Crystal & Case & Method & Remark & (0/-1) charge transition level above the Si VBM [eV] & Separation of the Si conduction-band bottom from the 0/-1 charge-state transition level, E$_{CBM}$ − ε [eV] & (0/-1) charge transition level above the VBM of amorphous SiO$_2$ [eV] & Separation between the amorphous SiO$_2$ conduction-band edge and the 0/-1 trap level, E$_C$ − E$_t$ [eV] \\
\hline
SiO2 on Si(001) under 1.5% biaxial tension & Si dangling bond (backed by three Si, a centre of the Pb family) near the interface, Si side of interface 1, d = 0.9 Å & HSE06 & one site in one model; this method failed its lab check & 0.80 & 0.08 & 4.31 & 3.16 \\